{"formula": "a-InGaZnO₄ obtained at a quenching rate of 270 K ps⁻¹", "case": "Ga atom (bonded to 4 O; 3.31 Å from the defect) at an O vacancy (charge 0; the missing O was bonded to 2 In and 2 Zn; nearest metals In at 1.4 Å, Zn at 2.0 Å, Zn at 2.0 Å, Zn at 3.3 Å and Ga at 3.3 Å)", "xc": "DFT (r2SCAN)", "remark": "such values missed their lab check; a learned potential made the glass; the structure isn't a minimum in HSE06; includes a lasting rearrangement of the glass; the sign means little, as η is near 1", "C_Q(⁷¹Ga) [MHz]": -12.9, "quadrupole asymmetry parameter η": 0.94}
{"formula": "amorphous Ga2O3", "case": "Ga atom (neighbours O at 1.92, 1.97, 1.97, 2.00, 2.01 and 2.12 Å; nearest metal Ga at 2.89 Å; 3.63 Å from the defect) at interstitial H (charge +1; as a hydroxyl; nearest metals Ga at 2.4 Å, Ga at 2.5 Å, Ga at 2.8 Å, Ga at 3.3 Å and Ga at 3.3 Å)", "xc": "HSE06 on r2SCAN geometries", "remark": "such values missed their lab check; a learned potential made the glass; includes a lasting rearrangement of the glass", "C_Q(⁷¹Ga) [MHz]": -11.4, "quadrupole asymmetry parameter η": 0.52}
{"formula": "amorphous InGaO_x (In/Ga = 1/2)", "case": "Ga atom (bonded to 4 O at 1.82 to 1.87 Å) (the lower in coupling of 2 such), defect-free, quenched sample 2", "xc": "DFT (r2SCAN)", "remark": "such values missed their lab check; a learned potential made the glass; the sign means little, as η is near 1", "C_Q(⁷¹Ga) [MHz]": -18.0, "quadrupole asymmetry parameter η": 0.93}